Computed values

With r2SCAN+U, we obtain for CdCuBaF$_{7}$ (No. 14) a formation enthalpy of -2.7 eV atom⁻¹.
With DFT-r2SCAN, we obtain for Nb$_{14}$ZnLi$_{12}$O$_{42}$ (No. 1) an electronic contribution to the dielectric constant of 4.95, a min. optical phonon freq. (Γ point) of 101 1/cm, an ω$_{max}$(Γ) with LO–TO splitting of 904 1/cm, an ω$_{min}$ of the polar optical modes of 101 1/cm and a Δn(0) of 1.41.
With r2SCAN+U, with HSE06's ε∞, we obtain for inverse trirutile WCr$_{2}$O$_{6}$ an ω$_{max}$(Γ) with LO–TO splitting of 861 1/cm and a largest principal refractive index of 2.47.
With the bands' velocities (r2SCAN, with PBEsol's spin-orbit correction), we obtain for Ti3TlN (Cmcm) a plasma frequency (r2SCAN, with any SOC correction) of 3.06 eV.
Calculations on Li2CdGeO4 (Pmn21) with DD-r2SCANH with spin-orbit coupling yield a theoretical E$_{gap}$ of 5.7 eV.
With DFT-r2SCAN, we obtain for GaZn$_{2}$Mo (No. 123) a formation enthalpy of -0.1 eV atom⁻¹.
With r2SCAN+rVV10, we obtain for the (100) face of Li$_{2}$SiOS$_{2}$ (No. 36) a surface energy γ of 0.3 J/m2.
With r2SCAN+rVV10, we obtain for tetragonal TlSe (I4/mcm) a formation enthalpy of -0.4 eV atom⁻¹. As measured, it has a formation enthalpy of -61 kJ/mol (α, 298.15 K, electrochemical cell).
With r2SCAN's bands fitted to HSE06's (with spin-orbit coupling), we obtain for CdNa$_{2}$TeS (No. 156) a bandgap of the input band structure (HSE06 with SOC) of 1.95 eV.
With r2SCAN+rVV10, we obtain for KGaSb4 (Pnma) a formation enthalpy of -0.3 eV atom⁻¹.
With r2SCAN+rVV10, we obtain for half-Heusler SnPdTi a bulk modulus K of 136 GPa.
Calculations on Cu2HgSiTe2Se2 (C2) (temperature: 300) with DFT-HSE06 yield a largest eigenvalue of the κ$_{l}$ tensor at 300 K (HSE06 + BTE) of 1.74 W/m·K, an orientation-averaged phonon thermal conductivity at 300 K excluding phonon-isotope scattering (BTE with the HSE06 hybrid functional) of 1.59 W/m·K, a fraction of the scattering of heat-carrying phonons arising from four-phonon (4ph) processes in an HSE06 Boltzmann transport calculation at 300 K of 19.3 %, a κ-weighted median phonon MFP (HSE06, BTE, 300 K) of 75.2 nm, a HSE06 lattice thermal conductivity in the a direction at 300 K from the phonon BTE of 1.46 W/m·K and a HSE06 phonon thermal conductivity in the b direction at 300 K from Boltzmann transport theory of 1.74 W/m·K.
Calculations on AlZn$_{3}$Zr$_{2}$ (No. 166) with DFT-r2SCAN yield a formation enthalpy of -0.4 eV atom⁻¹.
Calculations on V2Si (Pnma) with DFT-r2SCAN yield an elastic shear modulus of 116 GPa and a Young modulus of 274 GPa.
Calculations on Ag2CdSnTe2Se2 (P1) with r2SCAN+rVV10 yield a formation enthalpy of -0.3 eV atom⁻¹.
Calculations on La$_{4}$P$_{2}$Br$_{3}$ (No. 164) with isotropic Eliashberg theory in r2SCAN yield an isotropic Eliashberg T$_{c}$ of 0.2 K.
With DFT-r2SCAN, we obtain for InYS$_{3}$ (No. 62) a volume per atom of 22 Å3/atom.
With DFT-HSE06, we obtain for GaHg$_{2}$CuS$_{4}$ (No. 8) a formation enthalpy of -0.4 eV atom⁻¹.
Calculations on AuLa$_{2}$P$_{2}$O (No. 12) with r2SCAN+rVV10 yield a formation enthalpy of -2.0 eV atom⁻¹.
With DFT-r2SCAN, we obtain for the (131) face of Al$_{3}$Sc$_{2}$ (No. 43) a surface energy γ of 1.5 J/m2.
Calculations on Sc$_{2}$GeTe$_{4}$ (No. 166) with r2SCANh yield an electronic contribution to the dielectric constant of 12.32, a min. optical phonon freq. (Γ point) of 40 1/cm and an ω$_{max}$(Γ) with LO–TO splitting of 252 1/cm.
With AMSET (on HSE06's bands), we obtain for In$_{2}$ZnGeN$_{4}$ (No. 121) a μ$_{n}$ (photodiode) of 1513.6 cm² V⁻¹ s⁻¹ and a μ$_{p}$ in the photodiode of 81.9 cm² V⁻¹ s⁻¹.
Calculations on CHoRu3 (Pm-3m) with DFT-r2SCAN yield an elastic shear modulus of 140 GPa and a Young modulus of 351 GPa.
Calculations on the (10-14) surface of YTiN2 (R-3m) with DFT-r2SCAN yield a surface energy γ of 1.1 J/m2.
With DFT-r2SCAN, we obtain for MgTaN2 (R-3m) a bulk modulus K of 236 GPa.
Calculations on the (10$\bar{1}$) face of ordered In$_{0.25}$Ga$_{0.75}$N (No. 8) with DFT-r2SCAN yield a surface energy γ of 1.6 J/m2.
With DFT-r2SCAN, we obtain for Ni$_{9}$Mg$_{2}$La (No. 166) a formation enthalpy of -0.2 eV atom⁻¹.
With r2SCAN, with independent particles, we obtain for Ba2YAs3 (C2/m) an extinction coefficient k of the film at 193 nm of 1.91 and a n (film, λ = 193 nm) of 1.91.
Calculations on ordered Mo$_{2}$Ga$_{0.5}$Al$_{0.5}$C (No. 187) with DFT-r2SCAN yield a formation enthalpy of -0.1 eV atom⁻¹.
Calculations on the (20-1) surface of Ca4In3Ge4 (C2/m) with r2SCAN+rVV10 yield a surface energy γ of 0.8 J/m2.
With r2SCAN, from the optical spectrum, we obtain for Pt$_{7}$Sb (No. 225) a Drude plasma frequency of 3.75 eV.
Calculations on SnV4O12 (P-1) with r2SCAN+rVV10 yield an elastic shear modulus of 54 GPa and a Young modulus of 134 GPa.